First-principles data

When Os2Se3Te (P3m1) is calculated with DFT-LDA, the average volume per atom is 21 Å3/atom.